CoPt4Ni (P4/mmm) by EAM (force field) → elastic tensor component C44 93.17 GPa, Poisson's ratio (Hill) 0.372, longitudinal sound velocity v_l (polycrystalline) 4.270 km s⁻¹, isotropic aggregate V_S 1.928 km s⁻¹, elastic Debye temperature θ_D 271.7 K
Sc6ZnTe2 (No. 189) by PET-OMat-S (machine-learned potential) → elastic tensor component C44 51.79 GPa, Poisson's ratio (Hill) 0.281, longitudinal sound velocity v_l (polycrystalline) 4.921 km s⁻¹, isotropic aggregate V_S 2.714 km s⁻¹, elastic Debye temperature θ_D 318.7 K
KAgLa2Cd2F12 (No. 174) by PET-MAD-S 1.6 (machine-learned potential) → elastic tensor component C44 24.54 GPa, highest Γ-point phonon frequency of the simulation cell 422.0 cm-1, mixing energy relative to KLaCdF6 and AgLaCdF6 in the P-6 structure 1.145 meV/atom, Poisson's ratio (Hill) 0.369, longitudinal sound velocity v_l (polycrystalline) 4.507 km s⁻¹, isotropic aggregate V_S 2.055 km s⁻¹
La4CoBi2 (No. 139) by SevenNet-l3i5 (machine-learned potential) → elastic tensor component C44 3.69 GPa, Poisson's ratio (Hill) 0.413, longitudinal sound velocity v_l (polycrystalline) 2.942 km s⁻¹, isotropic aggregate V_S 1.133 km s⁻¹, elastic Debye temperature θ_D 118.5 K